Crystal & Symmetry & System & Theory & Defect formation enthalpy ΔHf [eV] \\
\hline
SiGe2N4 & P21/m & neutral Si vacancy, 28-atom cell, from the pure elements & DFT-PBEsol & 11.73 \\